alpha-quartz SiO₂, carbon-on-silicon substitution complexed with a gallium-on-silicon substitution, charge 0, spin 1/2, about C1 symmetry, nucleus: O with 1 Si at 1.66 Å, with the most spin by DD-PBE0 on HSE06 geometries => isotropic ¹⁷O hyperfine coupling a -48.0 MHz, axial ¹⁷O hyperfine coupling b (A∥ = a + 2b) -137 MHz, quadrupole coupling eQVzz/h of ¹⁷O -16.2 MHz, net spin on the atom (in its Voronoi cell) 0.953 electrons
monoclinic HfO2 (space group P21/c), interstitial Fe, charge 0, spin 1, about C1 symmetry, nucleus: O with 3 Hf at 2.06 to 2.11 Å, 2.41 Å from the atom with the most spin by PBEsol on HSE06 geometries => isotropic ¹⁷O hyperfine coupling a -13.0 MHz, axial ¹⁷O hyperfine coupling b (A∥ = a + 2b) -3.81 MHz, quadrupole coupling eQVzz/h of ¹⁷O -1.27 MHz, net spin on the atom (in its Voronoi cell) 0.045 electrons